| Compound | System | Theory | Remark | Bader effective charge of molybdenum in the ground state [e] | Mo Bader charge (core-hole state, incl. hole charge) [e] |
|---|---|---|---|---|---|
| clean (110) surface of molybdenum | surface Mo atom (bonded to 10 Mo, and to C and Pt of the adsorbate; 0.1 Å above the adsorbate-free surface's top heavy atom; one of 2 alike) beside the adsorbed product of the step Pt(MeCp)Me3 → Pt(MeCp)Me2* + Me*, θ = 0.89 nm⁻² | r2SCAN on r2SCAN+rVV10 geometries | the product may have lower forms | 0.38 | -0.08 |